DFT-r2SCAN run on Si2CN4 [Aea2], Ca atom occupying a C lattice site (remark: this charge state isn't settled) finished: distance from the Ca atom to its nearest neighbour, N (charge -1) = 2.24 Å, displacement of the Ca atom from the lattice site (charge -1) = 1.91 Å, distance from the Ca atom to its nearest neighbour, N (charge -2) = 2.09 Å, displacement of the Ca atom from the lattice site (charge -2) = 1.79 Å